Computed values

At the r²SCAN+rVV10 level, Mg2ThI6 [P3m1] shows a reaction energy for loss of iodine as a solid of 1.82 eV atom⁻¹ and a mass of iodine liberated in step 1 relative to initial sample mass of 48.7 %.

At the r²SCAN+rVV10 level, caesium tin iodide (CsSnI3) [Pnma] (remark: the crystal is unstable) shows a reaction energy for loss of iodine as a solid of 0.83 eV atom⁻¹.

According to r²SCAN+rVV10, KAuI3 [P21/c] has a reaction energy for loss of iodine as a solid of 0.13 eV atom⁻¹ and a mass of iodine liberated in step 1 relative to initial sample mass of 41.2 %.